| Crystal | Space group | Case | Method | Result |
|---|---|---|---|---|
| ScZnInO$_{4}$ | No. 160 | - | PBEsol | lowest Γ-point phonon frequency excluding acoustic modes (imaginary reported as negative) 79.12 1/cm; average high-frequency dielectric constant 4.652; orientationally averaged refractive index in the long-wavelength limit 2.157 |
| hexagonal-diamond Ge | P63/mmc | - | r2SCAN | lowest Γ-point phonon frequency excluding acoustic modes (imaginary reported as negative) 57.61 1/cm |
| ordered PbSe$_{0.5}$Te$_{0.5}$ | No. 166 | biaxially strained by +1% in the (0001) plane | GFN1-xTB (tight binding) | lowest Γ-point phonon frequency excluding acoustic modes (imaginary reported as negative) -54.05 1/cm |
| Cd3S2Se | P3m1 | - | PBE | lowest Γ-point phonon frequency excluding acoustic modes (imaginary reported as negative) 31.17 1/cm |
| GeSiO4 | Cmmm | +1.2% uniaxial strain along [001] | PBEsol | lowest Γ-point phonon frequency excluding acoustic modes (imaginary reported as negative) 185.6 1/cm |
| Ti$_{3}$SiO$_{8}$ | No. 65 | - | PBEsol | lowest Γ-point phonon frequency excluding acoustic modes (imaginary reported as negative) -149.5 1/cm; average high-frequency dielectric constant 6.974; orientationally averaged refractive index in the long-wavelength limit 2.641 |
| ordered In$_{0.25}$Ga$_{0.75}$N | No. 115 | biaxially strained by +1.2% in the (001) plane | PBEsol | lowest Γ-point phonon frequency excluding acoustic modes (imaginary reported as negative) 108.5 1/cm |
| Th$_{3}$Si$_{2}$ | No. 127 | biaxially strained by +2% in the (100) plane | r2SCAN | lowest Γ-point phonon frequency excluding acoustic modes (imaginary reported as negative) 64.04 1/cm |